With r²SCAN+U+rVV10, we obtain for CsIn<sub>2</sub>CrCl<sub>6</sub> in Pmn2<sub>1</sub> a formation enthalpy of -1.42 eV/atom.

Calculations on Sr2MnInSe5 in Cmc21 with r²SCAN+rVV10 yield a formation enthalpy of -1.41 eV/atom.

With DFT-r2SCAN, we obtain for Sc<sub>4</sub>NiCu<sub>2</sub>Ag in R-3m a formation enthalpy of -0.30 eV/atom.

Calculations on V<sub>3</sub>NiRu<sub>4</sub> in I4/mmm with DFT-r2SCAN yield a formation enthalpy of -0.26 eV/atom.

Calculations on C13H14N6O6 in P-1 with r²SCAN+rVV10 yield a formation enthalpy of -0.38 eV/atom.

Calculations on LaRuPdSi<sub>2</sub> in I-4m2 with DFT-r2SCAN yield a formation enthalpy of -0.91 eV/atom.

Calculations on WRh2Ir in Amm2 with DFT-r2SCAN yield a formation enthalpy of -0.32 eV/atom.

Calculations on CsLi2SeBr in I4mm with r²SCAN+rVV10 yield a formation enthalpy of -1.61 eV/atom.

With DFT-r2SCAN, we obtain for Sr<sub>3</sub>Ni<sub>2</sub>Zn<sub>2</sub>P<sub>4</sub> in P-3m1 a formation enthalpy of -0.89 eV/atom.

With DFT-r2SCAN, we obtain for Na<sub>2</sub>SnF<sub>4</sub> in C2/c a formation enthalpy of -2.69 eV/atom.

With DFT-r2SCAN, we obtain for Ba3P6O6N8 in P-3 a formation enthalpy of -1.80 eV/atom.

With DFT-r2SCAN, we obtain for Sr4CaFe2O6S2 in P-4m2 a formation enthalpy of -2.46 eV/atom.

With DFT-r2SCAN, we obtain for ScCoNi<sub>2</sub>Ga<sub>4</sub> in R-3m a formation enthalpy of -0.40 eV/atom.

Calculations on CaCo<sub>2</sub>RhSi<sub>2</sub> in Imma with DFT-r2SCAN yield a formation enthalpy of -0.61 eV/atom.

With DFT-r2SCAN, we obtain for BaSrGaSi in Amm2 a formation enthalpy of -0.51 eV/atom.

Calculations on Li3CuNp2Se6 in C2/m with DFT-r2SCAN yield a formation enthalpy of -1.34 eV/atom.